DFT results

According to HSE06 on r²SCAN geometries, an In atom (with a share of the trapped electrons; neighbours O at 2.12, 2.15 and 2.20 Å; nearest metal Zn at 2.73 Å; 4.56 Å from the defect) at interstitial H (charge -1; as a hydroxyl; nearest metals Zn at 2.4 Å, Zn at 2.6 Å, Zn at 2.7 Å, Zn at 2.9 Å and Zn at 3.0 Å) in amorphous In-Zn oxide (In:Zn = 1:5) (remark: such values missed their lab check, which had only other elements; a learned potential made the glass; it may ionize in a larger cell; metals trap two of the electrons, and in HSE06 such forms are almost never as stable as charge +1) has a ¹¹⁵In quadrupolar coupling constant C_Q of -258 MHz and an EFG asymmetry parameter η of 0.57.

According to HSE06 on r²SCAN geometries, an In atom (with a share of the trapped electrons; neighbours O at 2.11, 2.21, 2.23 and 2.24 Å; nearest metal In at 2.81 Å; 2.28 Å from the defect) at an O vacancy holding one H (charge -1; as H on metal; the missing O was bonded to 4 In; nearest metals In at 2.0 Å, In at 2.3 Å, In at 2.3 Å, In at 2.3 Å and In at 3.6 Å) in amorphous InGaO_x (In/Ga = 3/1) (remark: such values missed their lab check, which had only other elements; a learned potential made the glass; it may ionize in a larger cell; metals trap two of the electrons, and in HSE06 such forms are almost never as stable as charge +1; the sign means little, as η is near 1) has a ¹¹⁵In quadrupolar coupling constant C_Q of -326 MHz and an EFG asymmetry parameter η of 0.87.

At the r²SCAN level, an In atom (bonded to 5 O; 3.90 Å from the defect) at an O vacancy holding one H (charge +1; as H on metal; the missing O was bonded to 3 In and 2 Zn; nearest metals Zn at 1.9 Å, In at 2.1 Å, In at 2.5 Å, In at 2.7 Å and Zn at 2.7 Å) in amorphous InZnO_x (In/Zn = 1/2) (remark: such values missed their lab check, which had only other elements; a learned potential made the glass) shows a ¹¹⁵In quadrupolar coupling constant C_Q of 147 MHz and an EFG asymmetry parameter η of 0.62.

According to r²SCAN, an In atom (bonded to 5 O at 2.10 to 2.28 Å) in amorphous In-Ga oxide (In:Ga = 2:1) (defect-free, quenched sample 8) (remark: such values missed their lab check, which had only other elements; a learned potential made the glass; the sign means little, as η is near 1) has a ¹¹⁵In quadrupolar coupling constant C_Q of 151 MHz and an EFG asymmetry parameter η of 0.99.

According to HSE06 on r²SCAN geometries, an In atom (bonded to 5 O at 2.02 to 2.47 Å) in amorphous InZnO_x (In/Zn = 2/1) (defect-free, melt-quenched sample 5) (remark: such values missed their lab check, which had only other elements; a learned potential made the glass) has a ¹¹⁵In quadrupolar coupling constant C_Q of -466 MHz.

At the r²SCAN level, an In atom (bonded to 5 O at 2.09 to 2.21 Å) in In2O3 in the amorphous phase (defect-free, melt-quenched sample 6) (remark: such values missed their lab check, which had only other elements; a learned potential made the glass) shows a ¹¹⁵In quadrupolar coupling constant C_Q of 317 MHz and an EFG asymmetry parameter η of 0.25.

At the HSE06 on r²SCAN geometries level, an In atom (neighbours O at 2.07, 2.22, 2.24 and 2.29 Å; H at 1.78 Å; nearest metal In at 3.29 Å; 1.78 Å from the defect) at an O vacancy holding two H (charge +2; as one H on metal and a hydroxyl; the missing O was bonded to 3 In and 1 Zn; nearest metals In at 2.0 Å, Zn at 2.3 Å, In at 2.4 Å, In at 2.8 Å and Zn at 2.8 Å) in amorphous InGaZnO_x (In/Ga/Zn molar ratio 2/1/3) (remark: such values missed their lab check, which had only other elements; a learned potential made the glass) shows a ¹¹⁵In quadrupolar coupling constant C_Q of -469 MHz and an EFG asymmetry parameter η of 0.41.

At the HSE06 on r²SCAN geometries level, an In atom (bonded to 5 O at 2.02 to 2.22 Å) in amorphous InGaO_x (In/Ga = 1/2) (defect-free, melt-quenched sample 3) (remark: such values missed their lab check, which had only other elements; a learned potential made the glass) shows a ¹¹⁵In quadrupolar coupling constant C_Q of 354 MHz.

According to r²SCAN, an In atom (bonded to 5 O at 2.11 to 2.18 Å) in amorphous InZnO_x (In/Zn = 1/1) (defect-free, melt-quenched sample 6) (remark: such values missed their lab check, which had only other elements; a learned potential made the glass) has a ¹¹⁵In quadrupolar coupling constant C_Q of 132 MHz and an EFG asymmetry parameter η of 0.89.

At the r²SCAN level, an In atom (bonded to 6 O at 2.16 to 2.32 Å) in amorphous InZnO_x (In/Zn = 5/1) (defect-free, melt-quenched sample 5) (remark: such values missed their lab check, which had only other elements; a learned potential made the glass; the sign means little, as η is near 1) shows a ¹¹⁵In quadrupolar coupling constant C_Q of -124 MHz and an EFG asymmetry parameter η of 0.96.

At the LAK on r²SCAN geometries level, an In atom (bonded to 5 O; 3.80 Å from the defect) at interstitial H (charge -1; as H on metal; nearest metals In at 1.8 Å, Ga at 2.5 Å, Ga at 2.7 Å, Ga at 2.9 Å and Ga at 3.0 Å) in amorphous InGaO_x (In/Ga = 1/5) (remark: such values missed their lab check, which had only other elements; a learned potential made the glass; usually not the lowest form at this charge) shows a ¹¹⁵In quadrupolar coupling constant C_Q of 298 MHz.

According to HSE06 on r²SCAN geometries, an In atom (bonded to 5 O at 2.06 to 2.24 Å) in amorphous InGaZnO_x (In/Ga/Zn molar ratio 1/1/4) (defect-free, melt-quenched sample 5) (remark: such values missed their lab check, which had only other elements; a learned potential made the glass) has a ¹¹⁵In quadrupolar coupling constant C_Q of -206 MHz.